Computed values

w-ZnO with a 180° domain wall on (31-40) (IDB* with kinks 3.5 u.c. apart, migration step = shift of the existing kinks, -2% biaxial strain ⊥ c) was studied in HSE06 on r²SCAN+rVV10 geometries (remark: not checked against measurements; small changes of the gap are unreliable), where its calculated band gap (of a single domain, on the supercell's k-mesh) equals 2.51 eV, its calculated band gap (with the walls, on the supercell's k-mesh) equals 2.52 eV, its valence band maximum referenced to the monodomain VBM equals 0.04 eV and its conduction-band edge shift relative to a single domain equals 0.04 eV.

Within r²SCAN+rVV10//rev-vdW-DF2, the surface reaction of acac ligands with adsorbed CH3OH to adsorbed Hacac and CH3O on Co(0001) (Hacac: acetylacetone (enol), acac: acetylacetonate) (remark: not checked against measurements) is found to have an energy change of the surface reaction, each species adsorbed on its own of -0.07 eV.